First-principles data

Calculations on Pb4Hf3TiO12 (Pm) with r²SCAN yield a density of 9.55 g/cm³, an energy above competing phases of 20 meV/atom and a cohesive energy of 6.16 eV/atom. Calculations on MgCdSi2Sb4 (I-4) with HSE yield a calculated least direct gap of 1.26 eV and a calculated band gap with spin-orbit coupling of 1.09 eV.